β-PbF2(110) deposited on cubic ZnSe(110)
functional: r2SCAN+rVV10 with HSE06 band edges
Ev(PbF2) - Ev(ZnSe): -2.48 eV
Ec(PbF2) - Ec(ZnSe): 0.603 eV

orthorhombic SnS(100) deposited on monoclinic In6S7(101), fit 3
functional: r2SCAN+rVV10 with HSE06 band edges
Ev(SnS) - Ev(In6S7): 0.158 eV
Ec(SnS) - Ec(In6S7): 0.682 eV

cubic Ar(100) deposited on tetragonal KrF2(101)
functional: r2SCAN+rVV10 with HSE06 band edges
Ev(Ar) - Ev(KrF2): -0.959 eV
Ec(Ar) - Ec(KrF2): 4.81 eV

cubic CaF2(110) deposited on antiperovskite K3OI(110)
functional: r2SCAN+rVV10 with HSE06 band edges
Ev(CaF2) - Ev(K3OI): -6.37 eV
Ec(CaF2) - Ec(K3OI): 0.772 eV

P42/mnm SnO2(100) on Amm2 KNbO3(010)
functional: r2SCAN+rVV10 with HSE06 band edges
Ev(SnO2) - Ev(KNbO3): -0.295 eV
Ec(SnO2) - Ec(KNbO3): -0.733 eV

cubic LiI(100) deposited on proustite Ag3AsS3(11-20)
functional: r2SCAN+rVV10 with HSE06 band edges
Ev(LiI) - Ev(Ag3AsS3): -0.921 eV
Ec(LiI) - Ec(Ag3AsS3): 2.27 eV

tetragonal CuAlSe2(110) deposited on tetragonal AlInP2(112) [zincblende (110)], fit 2
functional: r2SCAN+rVV10 with HSE06 band edges
Ev(CuAlSe2) - Ev(AlInP2): -0.0187 eV
Ec(CuAlSe2) - Ec(AlInP2): 0.104 eV

Cmc21 Bi2GeO5(100) on C2/m As2Te3(001)
functional: r2SCAN+rVV10 with HSE06 band edges
Ev(Bi2GeO5) - Ev(As2Te3): -2.33 eV
Ec(Bi2GeO5) - Ec(As2Te3): 0.540 eV

trigonal GeO2(10-10) deposited on perovskite YScO3(110)
functional: r2SCAN+rVV10 with HSE06 band edges
Ev(GeO2) - Ev(YScO3): -0.879 eV
Ec(GeO2) - Ec(YScO3): -1.75 eV

cubic BaF2(111) deposited on orthorhombic Ag3PS4(010)
functional: r2SCAN+rVV10 with HSE06 band edges
Ev(BaF2) - Ev(Ag3PS4): -3.30 eV
Ec(BaF2) - Ec(Ag3PS4): 3.24 eV

cubic CaF2(110) deposited on cubic CsF(100)
functional: r2SCAN+rVV10 with HSE06 band edges
Ev(CaF2) - Ev(CsF): -0.863 eV
Ec(CaF2) - Ec(CsF): 1.28 eV

cubic BaSnO3(100) deposited on zinc-blende ZnTe(110)
functional: r2SCAN+rVV10 with HSE06 band edges
Ev(BaSnO3) - Ev(ZnTe): -2.52 eV
Ec(BaSnO3) - Ec(ZnTe): -1.97 eV

rhombohedral LiTaO3(11-20) deposited on tetragonal Sr4P2O(101)
functional: r2SCAN+rVV10 with HSE06 band edges
Ev(LiTaO3) - Ev(Sr4P2O): -3.70 eV
Ec(LiTaO3) - Ec(Sr4P2O): -0.357 eV

B1 NaI(100) deposited on enargite-type Cu3PSe4(010)
functional: r2SCAN+rVV10 with HSE06 band edges
Ev(NaI) - Ev(Cu3PSe4): -1.31 eV
Ec(NaI) - Ec(Cu3PSe4): 2.08 eV

cubic BaO(100) deposited on cubic antiperovskite Ca3PN(110)
functional: r2SCAN+rVV10 with HSE06 band edges
Ev(BaO) - Ev(Ca3PN): -2.55 eV
Ec(BaO) - Ec(Ca3PN): -0.939 eV

Fm-3m PbSe(110) on F-43m GaSb(110)
functional: r2SCAN+rVV10 with HSE06 band edges
Ev(PbSe) - Ev(GaSb): -0.621 eV
Ec(PbSe) - Ec(GaSb): -0.925 eV

hexagonal BN(0001) deposited on cubic InAs(111)A, fit 2
functional: r2SCAN+rVV10 with HSE06 band edges
Ev(BN) - Ev(InAs): -2.54 eV
Ec(BN) - Ec(InAs): 2.69 eV

rhombohedral GaBO3(10-11) deposited on cubic PbS(100)
functional: r2SCAN+rVV10 with HSE06 band edges
Ev(GaBO3) - Ev(PbS): -4.33 eV
Ec(GaBO3) - Ec(PbS): 1.54 eV

tetragonal LaOF(001) deposited on hexagonal WS2(0001), fit 2
functional: r2SCAN+rVV10 with HSE06 band edges
Ev(LaOF) - Ev(WS2): -1.05 eV
Ec(LaOF) - Ec(WS2): 3.84 eV

SnSe(100) [Pnma] deposited on cubic InP(110)
functional: r2SCAN+rVV10 with HSE06 band edges
Ev(SnSe) - Ev(InP): 0.313 eV
Ec(SnSe) - Ec(InP): -0.0862 eV

cubic KCl(100) deposited on stannite Cu2CdGeTe4(001)
functional: r2SCAN+rVV10 with HSE06 band edges
Ev(KCl) - Ev(Cu2CdGeTe4): -3.29 eV
Ec(KCl) - Ec(Cu2CdGeTe4): 2.78 eV

tetragonal InGaAs2(001) [zincblende (100)] deposited on orthorhombic PbZrO3(001)
functional: r2SCAN+rVV10 with HSE06 band edges
Ev(InGaAs2) - Ev(PbZrO3): 1.87 eV
Ec(InGaAs2) - Ec(PbZrO3): -1.11 eV

cubic CdF2(111) deposited on cubic Si(111)
functional: r2SCAN+rVV10 with HSE06 band edges
Ev(CdF2) - Ev(Si): -4.56 eV
Ec(CdF2) - Ec(Si): -0.450 eV
experiment: the interface of Si with CdF2: conduction band offset = 0.6 eV (Si's edge is the higher, film, across a thin CaF2 layer on Si(111), XPS)

cubic SrO(100) deposited on cubic C(100)
functional: r2SCAN+rVV10 with HSE06 band edges
Ev(SrO) - Ev(C): 0.638 eV
Ec(SrO) - Ec(C): 0.107 eV